## orthorhombic HfZrNb3CN4 (space group Imm2, No. 44), (001) biaxial strain, ε_∥ = -3%, ε_⊥ = 0
PET-OMAD-S (machine-learned potential) results
energy relative to the unstrained cell: 43.83 meV/atom
mean in-plane stress, positive in tension: -22.70 GPa

## orthorhombic indium oxybromide (InOBr) (space group Pmmn, No. 59), +4.5% axial strain in the [010] direction
PET-OMat-S+D3(BJ) (machine-learned potential) results
energy relative to the unstrained cell: 10.19 meV/atom
uniaxial stress, positive in tension: 3.231 GPa

## Cs2SnBr3I3 (space group Fmm2), +2.4% biaxial strain in the (100) plane, other dimensions held
GGA-PBE results
energy relative to the unstrained cell: 2.315 meV/atom
mean in-plane stress, positive in tension: 0.324 GPa

## rock-salt AgBr (space group Fm-3m), -1% biaxial strain in the (111) plane
r²SCAN results
energy relative to the unstrained cell: 0.600 meV/atom
mean in-plane stress, positive in tension: -0.380 GPa